Computed values

Calculations on silicon(IV) oxide (SiO2) (Ama2, No. 40) (under 12 GPa) with HSE06 yield a computed band gap of 8.33 eV. In experiments on SiO2 (phase not stated) at ambient pressure, the band gap is 9.0 eV (indirect).